Calculated properties

Compound & System & Method & Remark & Result \\
\hline
gas-phase reaction of Ir(CH₂CHCH₂)(CO)₃ with CH₃OH giving the oxidative-addition product IrH(CH₂CHCH₂)(CH₃O)(CO)₃ & - & ωB97M-V//ωB97X-D3(BJ) & - & Eckart tunneling factor at the highest transition state (100 °C) 5.2; Eckart tunneling factor at the highest transition state (200 °C) 2.5; Eckart tunneling factor at the highest transition state (300 °C) 1.8; Eckart tunneling factor at the highest transition state (400 °C) 1.5 \\
a-In–Ga–Zn–O with cation ratio In:Ga:Zn = 5:1:3 & O atom (bonded to 3 In and 1 Zn; 3.27 Å from the defect) at an O vacancy holding one H (charge -1; as H on metal; the missing O was bonded to 4 In; nearest metals In at 1.7 Å, In at 1.8 Å, In at 2.2 Å, In at 2.4 Å and Zn at 3.2 Å) & LAK on r2SCAN geometries & such values missed their lab check; a learned potential made the glass; it may ionize in a larger cell; metals trap two of the electrons, and in HSE06 such forms are almost never as stable as charge +1 & quadrupole coupling C_Q of ¹⁷O 1.67 MHz \\